Calculated properties

| formula | symmetry | system | theory | remark | result |
|---|---|---|---|---|---|
| an extra W atom in amorphous SiOₓ with x = 1.5 | - | charge +1, mean over cells | DD-PBE0 on r²SCAN geometries | not checked against measurements; the glass is a bond-switching model | barrier for 10 Å migration out of its deepest site 2.75 eV |
| w-AlN | - | Ag substituting for Al, charge +1, spin 3/2, about C3v symmetry, nucleus: Ag with 4 N at 2.12 to 2.13 Å, part of the defect and with the most spin | PBEsol on HSE06 geometries | transition-metal guests' couplings missed their lab check; the orbital term is left out, and may be large | b(¹⁰⁷Ag) (A∥ = a + 2b) 0.56 MHz |
| hydroxylated monoclinic HfO2(-111), with 2.3 terminal OH and 2.3 bridging OH per nm² | - | C atom (in a molecule with no bond to the surface; bonded to 3 C and Ru; one of 2 alike) of intact adsorbed Ru(EtCp)2, coverage 0.76 per nm² | r²SCAN ΔSCF on r²SCAN+rVV10 geometries | its lab check passed, but had no case like this | binding energy E_b of the carbon 1s level with respect to the vacuum level of the surface without adsorbates (calibrated to one measured line) 289.74 eV |
| gas-phase abstraction reaction of NbF5 with GeH3 to give NbF4 and GeH3F | - | - | r²SCAN-D4//ωB97X-D3(BJ) | the same calculation in ωB97M-V missed its lab check on transition metals' reaction enthalpies | H(products) − H(reactants) at 298 K 19.1 kJ/mol |
| interstitial H in amorphous Sn-Zn oxide (Sn:Zn = 1:2) | - | charge -1, with H bonded to Zn at 1.66 Å, Zn at 1.87 Å, and 2.55 Å from the nearest O | DFT-r2SCAN | a learned potential made the glass; this method's wavenumbers just missed their lab check | highest harmonic vibrational frequency of H 1534 cm-1; Bader charge on H -0.47 e |
| SiH2Cl–H bond-breaking step SiH3Cl* → SiH2Cl* + H* on Si-terminated t-WSi2(112) with 4.0 N(CH3)2 nm⁻² preadsorbed | - | in-plane cell area 1.24 nm² | harmonic transition-state theory on optB88-vdW//rev-vdW-DF2 | the same calculation in rev-vdW-DF2 missed its lab check on clean surfaces' barriers | log10 k_fwd (s⁻¹) at 200 °C 3.8; log10 k_fwd (s⁻¹) at 300 °C 5.1; log10 k_fwd (s⁻¹) at 400 °C 6.1; common logarithm of the rate constant of the back reaction in s⁻¹ per site, at 300 °C and unit coverages 1.1; common logarithm of the reaction probability per surface collision from the gas phase at 300 °C, layer blocking not included -6.8 |
| Rh-doped Mo(111) (one substitutional dopant, site 2.5 Å below the surface) | - | - | r²SCAN+rVV10 on rescaled rev-vdW-DF2 geometries | the same calculation in rev-vdW-DF2 missed its lab check on pure metals | E_f(Rh_Mo) with respect to solid Rh and Mo 0.70 eV; segregation energy ΔE_seg referenced to a like site 5.2 Å beneath the surface (negative values favour this site) -0.01 eV |
| α-quartz SiO2 | P3_221 | Os substituting for Si, charge +2, spin 1, about C2 symmetry, nucleus: O with 2 Si at 1.58 to 1.62 Å, 3.95 Å from the atom with the most spin, mean of 2 alike | r²SCAN on HSE06 geometries | the ground state is unsure; in a test radical the isotropic part was over 25% off the all-electron value | ¹⁷O isotropic hyperfine coupling constant -0.53 MHz; anisotropic ¹⁷O hyperfine coupling constant b (A∥ = a + 2b) -0.69 MHz |